First-principles data

According to HSE06, GaInAg4O8 (space group I-4) (remark: doubtful: the cell and its end members may not have kept one structure) has an excess enthalpy over a mechanical mixture of I41/a Ag2InO4 and I41/a Ag2GaO4 of 9.816 meV/atom.